With DFT (r2SCAN), we obtain for In at the Hf position (In_{Hf}) in monoclinic HfO2 (in its lowest form at each charge) (remark: not checked against measurements) a lowest principal value of the elastic dipole (positive if it expands the crystal) (charge -1, Fermi level at the valence band top) of 3.3 eV, a middle principal value of the elastic dipole (positive if it expands the crystal) (charge -1, Fermi level at the valence band top) of 3.4 eV and a highest principal value of the elastic dipole (positive if it expands the crystal) (charge -1, Fermi level at the valence band top) of 7.8 eV.

With DD-r2SCAN, we obtain for the P-vacancy pair (P_{Si}–v_{C}) in 3C-CSi (F-43m) (in its lowest form at each charge) (remark: not checked against measurements) a lowest principal value of the elastic dipole (positive if it expands the crystal) (charge 0) of -19.3 eV, a middle principal value of the elastic dipole (positive if it expands the crystal) (charge 0) of -1.5 eV and a highest principal value of the elastic dipole (positive if it expands the crystal) (charge 0) of 12.3 eV.